First-principles data

compound & system & functional & remark & adsorption energy E$_{ads}$ (negative = exothermic) [eV] \\
\hline
EtI adsorbed on bare TiN(100) & coverage 0.86 per nm², intact & rev-vdW-DF2 & the same calculation in r2SCAN+rVV10 missed its lab check & -0.61 \\
SiCl$_{4}$/Cu(110), clean surface & coverage 0.93 per nm², intact & vdW-DF2 & the same calculation in r2SCAN+rVV10 missed its lab check; at best metastable, as a reacted form is lower in r2SCAN+rVV10 & -0.38 \\
SO$_{2}$ on amorphous HfO$_{2}$ with 6.7 OH/nm² & coverage 0.84 per nm², intact & HSE06-D3//r²SCAN+rVV10 & not checked against measurements; distant slab atoms move, so it may depend on the cell's size; one small patch, and a learned potential made the glass & -1.30 \\
SiMe3Cl adsorbed on chlorinated rutile TiO2(110), with 2.6 terminal Cl and 2.6 bridging Cl per nm² & coverage 0.87 per nm², intact & ωB97M-V//r²SCAN+rVV10 & not checked against measurements; depends on the slab's thickness & -0.89 \\